According to r2SCAN-D4//ωB97X-D3(BJ), the gas-phase dissociation CoF(iPr-amd) → Co(iPr-amd) + F (iPr-amd: N,N'-diisopropylacetamidinato) (remark: not checked against measurements) has a bond dissociation energy at 0 K of 5.66 eV. According to ωB97M-V//ωB97X-D3(BJ), the gas-phase dissociation Ge(MeCp)2 → Ge(MeCp) + MeCp (remark: not checked against measurements) has a bond dissociation energy at 0 K of 2.70 eV. At the CCSD(T)//ωB97X-D3(BJ) level, vapor-phase Ni(CO)(PF<sub>3</sub>) splitting into neutral Ni(PF<sub>3</sub>) and CO fragments (remark: not checked against measurements; some of this molecule's thresholds have a large triples correction) shows a bond dissociation energy at 0 K of 1.84 eV. At the PBE0-D3(BJ)//ωB97X-D3(BJ) level, the gas-phase dissociation Ti(OMe)4(NHMe2) → Ti(OMe)3(NHMe2) + OCH3 (remark: not checked against measurements) shows a bond dissociation energy at 0 K of 3.67 eV. According to PBE0-D3(BJ)//ωB97X-D3(BJ), the gas-phase dissociation Y(NMe2)2(OH) → Y(NMe2)2 + OH (remark: not checked against measurements) has a bond dissociation energy at 0 K of 5.17 eV. At the CCSD(T)//ωB97X-D3(BJ) level, the gas-phase dissociation FeCp(OH) → Fe(OH) + Cp (remark: not checked against measurements; a ground state's spin is unsure) shows a bond dissociation energy at 0 K of 3.82 eV. At the r2SCAN-D4//ωB97X-D3(BJ) level, the gas-phase dissociation Cr(CO)4(NMe3) → Cr(CO)3(NMe3) + CO (remark: not checked against measurements) shows a bond dissociation energy at 0 K of 1.64 eV. According to B2GP-PLYP-D3(BJ)//ωB97X-D3(BJ), the gas-phase dissociation Co(CO)2(NO)(PMe3) → Co(CO)2(PMe3) + NO (remark: not checked against measurements; spin-contaminated) has a bond dissociation energy at 0 K of 2.18 eV. According to PBE0-D3(BJ)//ωB97X-D3(BJ), the gas-phase dissociation Ge(hmds)(OH) → Ge(hmds) + OH (hmds: bis(trimethylsilyl)amido) (remark: not checked against measurements) has a bond dissociation energy at 0 K of 4.22 eV. At the ωB97M-V//ωB97X-D3(BJ) level, the gas-phase dissociation SePhCl → SeCl + Ph (remark: not checked against measurements) shows a bond dissociation energy at 0 K of 3.09 eV. At the r2SCAN-D4//ωB97X-D3(BJ) level, the gas-phase dissociation Cu(acac)(PMe3) → Cu(acac) + PMe3 (acac: acetylacetonato) (remark: not checked against measurements) shows a bond dissociation energy at 0 K of 2.11 eV. According to ωB97M-V//ωB97X-D3(BJ), the gas-phase dissociation As(OH)(OiPr)2 → As(OH)(OiPr) + OiPr (remark: not checked against measurements) has a bond dissociation energy at 0 K of 3.45 eV. According to B2GP-PLYP-D3(BJ)//ωB97X-D3(BJ), the gas-phase dissociation MgCp2(NH3) → MgCp2 + NH3 (remark: not checked against measurements) has a bond dissociation energy at 0 K of 0.35 eV. According to CCSD(T)//ωB97X-D3(BJ), the gas-phase dissociation ZnCl(OAc) → ZnCl + OAc (remark: not checked against measurements) has a bond dissociation energy at 0 K of 4.65 eV. According to ωB97M-V//ωB97X-D3(BJ), the gas-phase dissociation SbMe2(NHtBu) → SbMe(NHtBu) + CH3 (remark: not checked against measurements) has a bond dissociation energy at 0 K of 2.45 eV. At the B2GP-PLYP-D3(BJ)//ωB97X-D3(BJ) level, the gas-phase dissociation BH(tBu)2 → B(tBu)2 + H (remark: not checked against measurements) shows a bond dissociation energy at 0 K of 4.31 eV. According to PBE0-D3(BJ)//ωB97X-D3(BJ), the gas-phase dissociation InMe2(iPr-amd) → InMe(iPr-amd) + CH3 (iPr-amd: N,N'-diisopropylacetamidinato) (remark: not checked against measurements) has a bond dissociation energy at 0 K of 2.71 eV. At the CCSD(T)//ωB97X-D3(BJ) level, the gas-phase dissociation BMe2(NEt2) → BMe2 + NEt2 (remark: not checked against measurements) shows a bond dissociation energy at 0 K of 5.33 eV. At the PBE0-D3(BJ)//ωB97X-D3(BJ) level, the gas-phase dissociation Ti(SiH3)(NMe2)3 → Ti(NMe2)3 + SiH3 (remark: not checked against measurements) shows a bond dissociation energy at 0 K of 2.42 eV. According to B2GP-PLYP-D3(BJ)//ωB97X-D3(BJ), the gas-phase dissociation Zr(OMe)3(OSiMe3) → Zr(OMe)3 + OSiMe3 (remark: not checked against measurements) has a bond dissociation energy at 0 K of 5.82 eV. According to B2GP-PLYP-D3(BJ)//ωB97X-D3(BJ), the gas-phase dissociation Cu(nacnac)(OH2) → Cu(OH2) + nacnac (nacnac: N,N'-dimethyl-2,4-pentanediiminato) (remark: not checked against measurements; spin-contaminated) has a bond dissociation energy at 0 K of 3.95 eV. According to CCSD(T)//ωB97X-D3(BJ), the gas-phase dissociation InF3(NCMe) → InF2(NCMe) + F (NCMe: acetonitrile) (remark: not checked against measurements) has a bond dissociation energy at 0 K of 4.89 eV. At the B2GP-PLYP-D3(BJ)//ωB97X-D3(BJ) level, the gas-phase dissociation TiPh(OMe)3 → TiPh(OMe)2 + OCH3 (remark: not checked against measurements) shows a bond dissociation energy at 0 K of 4.44 eV. According to PBE0-D3(BJ)//ωB97X-D3(BJ), the gas-phase dissociation BCl2(iPr-amd) → BCl(iPr-amd) + Cl (iPr-amd: N,N'-diisopropylacetamidinato) (remark: not checked against measurements) has a bond dissociation energy at 0 K of 4.41 eV. At the CCSD(T)//ωB97X-D3(BJ) level, the gas-phase dissociation HiPr-fmd → (CH3)2CHNCHNH + iPr (parent molecule: N,N'-diisopropylformamidine) (remark: not checked against measurements) shows a bond dissociation energy at 0 K of 3.47 eV. At the B2GP-PLYP-D3(BJ)//ωB97X-D3(BJ) level, the gas-phase dissociation SeMePh → SeMe + Ph (remark: not checked against measurements) shows a bond dissociation energy at 0 K of 3.18 eV. At the r2SCAN-D4//ωB97X-D3(BJ) level, the gas-phase dissociation SbCl2(OSiMe3) → SbCl(OSiMe3) + Cl (remark: not checked against measurements) shows a bond dissociation energy at 0 K of 3.55 eV. According to CCSD(T)//ωB97X-D3(BJ), the gas-phase dissociation PMe2(tBu) → PMe2 + tBu (remark: not checked against measurements) has a bond dissociation energy at 0 K of 2.88 eV. According to CCSD(T)//ωB97X-D3(BJ), the gas-phase dissociation SnEtCl3 → SnCl3 + C2H5 (remark: not checked against measurements) has a bond dissociation energy at 0 K of 2.86 eV. At the B2GP-PLYP-D3(BJ)//ωB97X-D3(BJ) level, the gas-phase dissociation Ti(tBu)(OMe)3 → Ti(tBu)(OMe)2 + OCH3 (remark: not checked against measurements) shows a bond dissociation energy at 0 K of 4.69 eV. At the r2SCAN-D4//ωB97X-D3(BJ) level, the gas-phase dissociation MnCp(CO)(PF3) → MnCp(PF3) + CO (remark: not checked against measurements; a ground state's spin is unsure) shows a bond dissociation energy at 0 K of 1.79 eV. According to ωB97M-V//ωB97X-D3(BJ), the gas-phase dissociation TiCl3(hfac) → TiCl2(hfac) + Cl (hfac: hexafluoroacetylacetonato) (remark: not checked against measurements) has a bond dissociation energy at 0 K of 2.85 eV.